Calculations on Ag₃ICl₂Br₆ (C2/m, No. 12) with DFT-LDA (remark: doubtful: it includes the strain energy of another functional's geometry) yield a mixing enthalpy with respect to C2/m AgIBr₂ and C2/m AgClBr₂ of 6.370 meV/atom.